Computed values

crystal  case  method  remark  interplanar spacing across the van der Waals gap between layers 1 and 2 from the bottom [Å]  interplanar spacing across the van der Waals gap between layers 2 and 3 from the bottom [Å]  interplanar spacing across the van der Waals gap between layers 3 and 4 from the bottom [Å]  interplanar spacing across the van der Waals gap between layers 4 and 5 from the bottom [Å]
5-layer stack of MoS2 in AbA BaB AcA CaC AcA stacking  sites lettered from the bottom, anions in capitals  DFT (LDA)  not checked against measurements  2.926  2.894  2.927  2.926